r²SCAN run on Al4As3P (P3m1) finished: magnetization M = 0.00 Bohr magnetons per atom
HSE (33% exact exchange) defect energies in mass action run on CdTe with 10^17.2 phosphorus dopant atoms per cubic centimetre, synthesized at 1000 °C with the anion share set to 0.5 finished: base-10 logarithm of the hole concentration per cm³ = 17.25, log10 of the compensating charge density in cm⁻³ = 14.42, dopant supersaturation = -0.593 eV
r2SCAN+rVV10 run on LuInSe2 (lutetium indium selenide) (R-3m), (0001) surface plane finished: surface energy σ = 0.23 J/m²
r2SCAN+U run on BiMn2O6 (bismuth manganese oxide) (C2/m) finished: cell volume per atom = 11.7 Å³/atom
Our DFT code (LDA) run on Tl-doped Al (dilute limit, +1.5 GPa, 480 °C) (remark: positive pressure is hydrostatic tension) finished: barrier height of the exchange jump = 0.0877 eV, solute relaxation volume = 12.3 Å3, attempt frequency = 1.37 THz, log10 of the impurity diffusion coefficient in cm² s⁻¹ = -7.249
HSE run on K2CdI2F2 (I4/mmm) finished: calculated direct gap Eg^dir = 3.74 eV
r²SCAN run on Y3SbO7 (Cmcm) finished: magnetization M = 0.00 Bohr magnetons per atom
VASP (PBEsol) run on GaP with 47% GaAs, doped with 10^15.4 cm⁻³ Be, grown at 600 °C with anion share 0.7 finished: base-10 logarithm of the hole concentration per cm³ = 15.40, acceptor ionization energy = 0.0303 eV, dopant supersaturation = -1.16 eV
r²SCAN run on Sr2Sb (I4/mmm) finished: magnetization M = 0.00 Bohr magnetons per atom
GGA-PBE run on NbRh5 intermetallic (R-3m), (01-12) surface plane finished: surface energy σ = 2.26 J/m²
r²SCAN run on Mg2Pt2BiSb (I-42d) finished: formation energy = -0.69 eV/atom
r²SCAN run on hexagonal WC (P-6m2), (0001) surface plane, another cut finished: surface energy σ = 4.99 J/m²; vs experiment: WC (P-6m2): mean surface energy 2.8 J/m²
r²SCAN run on ScNi3 intermetallic (Pmmn) (remark: the magnetic order is undecided) finished: maximum atomic magnetic moment μ_max = 0.29 Bohr magnetons, volume magnetization μ0M = 0.00 T, absolute value of the spin polarization at EF = 0.0 %, energy by which FM order is favored over the best competing order = -2 meV per magnetic atom
r2SCAN+rVV10 run on Li4Re4O7SF16 (Pm) finished: cell volume per atom = 12.5 Å³/atom
r²SCAN run on OsPt3B (osmium platinum boride) (R-3m) finished: formation energy = -0.07 eV/atom
r2SCAN+rVV10 run on LiSbF6 (R-3) finished: calculated density = 4.19 g cm⁻³, decomposition energy (negative if stable) = -149 meV per atom, energy of cohesion = 3.99 eV/atom